Calculated properties

## NaTlIn2ICl3 in Pm
PET-OMat-S (machine-learned potential) results
V/N: 33.3 A^3/atom

## Rn in Im-3m, 6 GPa
B1WC results
calculated lowest direct band-gap energy E_dir: 5.532 eV

## Ag1 Ca4 O5 in I4/m
LDA results
N(E) within ~0.2 eV of E_F: 0.490 states/eV per atom

## Al1 Ba1 F1 O4 Sr2 in I4/mcm
DD-PBE0 results
calculated lowest direct band-gap energy E_dir: 7.464 eV

## C1 Si5 Sn4 in R3m
optPBE-vdW results
remark: doubtful: it includes the strain energy of another functional's geometry
E_f: 0.39 eV/atom

## Be1 P2 in P2_1/c, 10 GPa
PBEsol0 results
calculated band gap: 2.24 eV

## Nb1 O5 V1 in P4/nmm
HSE12 results
calculated band gap: 3.48 eV

## ordered Mg0.2Cd0.8S0.2Se0.8 in R3m
PBEsol results
electron effective mass m*: 0.09 m_e

## TaSi3C4 in Amm2, at 6 GPa
SevenNet-0 (machine-learned potential) results
V/N: 11.0 A^3/atom

## Al3 Co1 Cu2 Li1 Sc1 Ta1 in Pm, +1.6% isotropic strain within the (001) plane
r2SCAN results
length of lattice vector a: 6.336 Å
b lattice parameter: 3.900 Å
cell length c: 6.287 Å
ρ_calc: 6.042 g/cm3
mean NN distance: 2.484 Å
smallest first-neighbour distance of lithium: 2.680 Å

## Br1 Hg1 I1 in Cmc2_1, 2 GPa
HSE06+D3 results
dilatation ΔV/V: -17.24 %

## D019 Co3Pt in P63/mmc, spins parallel
PBEsol results
N(E) within ~0.2 eV of E_F: 0.708 states/eV per atom
electron spin polarization in an energy window around E_F: -51.36 %
largest on-site spin moment: 1.743 μB

## ordered MgPbS0.5Se1.5 in P3m1
HSE12 results
calculated lowest direct band-gap energy E_dir: 2.473 eV

## Pb5S2SeTe2 in I4mm, at 2 GPa
r2SCAN results
calculated lowest direct band-gap energy E_dir: 0.588 eV

## Fe1 Nb1 Ta4 in C2/m
HSE06 results
calculated band gap: 0.00 eV

## C1 Hf2 Rh6 in Fm-3m
PBEsol results
remark: without LO-TO splitting
maximum zone-center phonon frequency (no LO-TO splitting): 602 cm⁻¹

## ordered Cd0.2Hg0.2Zn0.6Se in Imm2, +3% (001) biaxial strain, out-of-plane dimension fixed
HSE03 results
calculated band gap: 1.12 eV

## Pb2ZnSnTe4 in P4/mmm
SOGGA results
E_f: -0.21 eV/atom

## Hf3Co4Ge4 in Immm
HSE06 results
calculated band gap: 0.00 eV

## Co1 Fe3 Ir4 Sr8 in R3m
PBEsol+SOC results
total magnetic moment per atom: 0.62 μB per atom

## In8 Pb3 in C2/m
PET-OMAD-S (machine-learned potential) results
remark: doubtful: it relaxed to a cell whose proportions differ from the given one's by over 8%
E_f: 0.01 eV/atom

## C6H4FNO in P2_1
rVV10 results
V/N: 11.3 A^3/atom

## Al5 Te6 in C2/m
HSE12s results
V/N: 25.6 A^3/atom

## inverse Heusler Fe2CoGe, -2% isotropic strain within the (110) plane
MACE-MPA-0 (machine-learned potential) results
E(ε) − E(0): 11.94 meV per atom
direction-averaged in-plane stress σ_ip (positive for tension): -8.421 GPa

## Al1 Te3 in Cmcm
PET-OMat-S (machine-learned potential) results
remark: doubtful: it includes the strain energy of another functional's geometry
E_f: -0.03 eV/atom

## Cu2 Mo1 in I4/mmm
MACE-MPA-0 (machine-learned potential) results
bulk elastic modulus: 169 GPa

## Cd4 Se3 Te3 Zn2 in Cm
PBEsol results
calculated band gap: 0.47 eV

## cubic Laves phase ScCo2, same cell size and shape as UCo2
PBEsol results
remark: without LO-TO splitting
maximum zone-center phonon frequency (no LO-TO splitting): 320 cm⁻¹

## Ga10 La2 Ni1 in I4/mmm, +3% isotropic strain within the (100) plane
r2SCAN results
remark: doubtful
E(ε) − E(0): 11.22 meV per atom

## ordered PbMgSe0.5Te1.5 in P-4m2
MS1 results
E_f: -0.62 eV/atom

## LaAgOSe in P4/nmm
SevenNet-l3i5 (machine-learned potential) results
elastic tensor component C44: 21.15 GPa
Hill-averaged Poisson ratio: 0.322
polycrystalline P-wave velocity: 3.829 km s⁻¹
polycrystalline transverse sound velocity: 1.961 km s⁻¹
Debye temperature derived from elastic moduli: 239.3 K

## Mo1 S2 Se2 Ta1 in P-6m2, +1.6% isotropic strain within the (0001) plane
rVV10 results
N(E) within ~0.2 eV of E_F: 0.483 states/eV per atom